Task: estimate the HSE06 result for K2LiBP2 [P21/c, no. 14].
Answer: calculated band gap 2.4 eV